Simulation summary

[RPBE//rev-vdW-DF2] SiF3CH3* on Ru(0001) (remark: the same calculation in rev-vdW-DF2 missed its lab check): Ead (negative = bound) = 0.20 eV, formation energy referenced to gas-phase CH4, SiH4, HF and H2 = -3.18 eV
[HSE06 on r2SCAN geometries] low-density non-crystalline InGaZnO4 (mass density 4.75 g/cm³), Ga atom (bonded to 4 O; 3.57 Å from the defect) at an O vacancy holding one H (charge -1; as H on metal; the missing O was bonded to 2 In, 1 Ga and 1 Zn; nearest metals Ga at 1.7 Å, Zn at 2.6 Å, In at 2.6 Å, In at 3.0 Å and Zn at 3.4 Å) (remark: such values missed their lab check; a learned potential made the glass; it may ionize in a larger cell; metals trap two of the electrons, and in HSE06 such forms are almost never as stable as charge +1; includes a lasting rearrangement of the glass): ⁷¹Ga quadrupolar coupling constant C_Q = 20.0 MHz